Simulation summary

[r2SCAN+rVV10 shifted to the HSE06 gap] K2TbYTe4 (P2/m): refractive index at 589 nm normal to the ab plane = 2.58, refractive index along the a axis at 589 nm = 2.89, index of refraction for b-polarized light (589 nm) = 2.89
[DFT-r2SCAN] FeCoIrGa (F-43m): calculated band gap in the presence of spin-orbit coupling = 0.00 eV
[r2SCAN+U] Cs3SrPu2Cl9 (P-3m1): average Bader volume of Cs = 43.9 Å^3, average Bader volume of Sr = 18.1 Å^3, average Bader volume of Pu = 23.5 Å^3, average Bader volume of Cl = 37.7 Å^3
[DFT-r2SCAN] Fe3Ni2 (Pmna): μ_Ni = 0.83 μ_B; vs observed: Fe0.6Ni0.4 (alloy, Fm-3m): ordered moment = 0.83 μB (polycrystal, for Ni, 298 K, disordered, neutron scattering)
[r2SCAN with spin–orbit coupling] C9H5N3 (P21/c): r²SCAN energy gap with spin-orbit interaction = 2.45 eV
[r2SCAN+rVV10] Rb2AgAlAs2 (Ibam): effective hole mass along the crystallographic c axis = 0.30 m_0, hole effective mass along the a axis = 0.55 m_0, hole effective mass along b = 9.5 m_0
[DFT-r2SCAN] Ba2Pt6SiAs (R-3m): density of states at the Fermi level with spin-orbit coupling = 0.40 per eV per atom
[r2SCAN+rVV10] VPoS2 (C2/m): net magnetic moment μ = 0.28 Bohr magnetons per atom
[r2SCAN with spin–orbit coupling] NH4BeF3 (P21/c): spin splitting of the valence band = 0.00 meV, VB spin-splitting coefficient α = 0.00 eV Å, CB spin splitting = 0.00 meV, spin-splitting strength α in the conduction band = 0.00 eV Å
[DFT-r2SCAN] Ca2NiSn8 (P4/mmm): Ni 3d orbital occupancy per atom = 8.9, band center ε_3d − EF of occupied Ni states = -2.11 eV, Sn 5s orbital occupancy per atom = 1.6, band center ε_5s − EF of occupied Sn states = -7.08 eV, Sn 5p orbital occupancy per atom = 2.7, band center ε_5p − EF of occupied Sn states = -3.22 eV
[r2SCAN+rVV10] Cs4LaAc3Te8 (R-3m): Ac 5f orbital occupancy per atom = 0.4, band center ε_5f − E_VBM of occupied Ac states = -1.82 eV, Te 5s orbital occupancy per atom = 1.7, band center ε_5s − E_VBM of occupied Te states = -9.53 eV, Te 5p orbital occupancy per atom = 4.8, band center ε_5p − E_VBM of occupied Te states = -1.02 eV
[r2SCAN+rVV10 shifted to the HSE06 gap] Sr6Bi2AsN (P21/c): real part of the refractive index at 589 nm with the electric field 47° off the a axis = 3.60, index of refraction for b-polarized light (589 nm) = 3.65, refractive index n for 589 nm light polarised at 12° to the c axis = 3.72
[DFT-r2SCAN] NbMnFe4 (F-43m): E_form = -0.09 eV per atom
[DFT-r2SCAN] ErCuSn (P63/mmc) (remark: metallic, and in good metals electrons carry most of the heat): Pugh's ductility index (B/G) = 1.68, longitudinal sound velocity = 4.06 km/s, transverse speed of sound = 2.34 km/s, mean sound velocity vm = 2.60 km/s, Debye characteristic temperature = 280 K, κ_min = 0.64 W m⁻¹ K⁻¹
[DFT-r2SCAN] ScZrFeCo (F-43m): unscreened free-carrier plasma energy ħω_p = 3.41 eV, lowest plasmon energy ħω_pl = 14.27 eV, αs (opaque sample) = 44 %, visible transmittance T_vis at a film thickness of 10 nm = 24 %, mean interband ε″ (800–2500 nm) = 32
[r2SCAN+rVV10] FrCmCl4 (P-1): M_tot = 0.00 μB per formula unit
[DFT-r2SCAN] ordered BeSn0.5Ge0.5P2 (I-4): me* = 0.41 m_0
[r2SCAN shifted to the HSE06 gap] KCoZrS3 (Cmcm): refractive index along the a axis at 589 nm = 2.92, index of refraction for b-polarized light (589 nm) = 2.58, RI at 589 nm (along c) = 3.36
[r2SCAN+rVV10] RbBeTiSe3 (P21/m): dNN(Be–Se) = 2.20 Å, dNN(Ti–Se) = 2.52 Å, dNN(Rb–Se) = 3.38 Å
[r2SCAN+rVV10] Cs2SnTe2Se (C2/m): electric field gradient (EFG) Vzz at tin nuclei = -12.2 ×10²¹ V/m², asymmetry parameter of the electric field gradient at Sn = 0.74, electric field gradient (EFG) Vzz at selenium nuclei = -30.9 ×10²¹ V/m², asymmetry parameter of the electric field gradient at Se = 0.30
[DFT-r2SCAN] CaSc(BO3)2 (R-3): E_form = -2.91 eV per atom
[DFT-r2SCAN] Fe4Co8Ga3Si (R-3m): V/N = 11.3 Å³/atom
[DFT-r2SCAN] Sr2PdCu4Ga3 (P-4m2): CIELAB lightness L* = 83, colour parameter a* = -1, b* value = 3, chroma C* = 3
[DFT-r2SCAN] HfNbMo2 (Fm-3m): average Bader charge of Hf = 1.07 e, average Bader charge of Nb = 0.52 e, average Bader charge of Mo = -0.79 e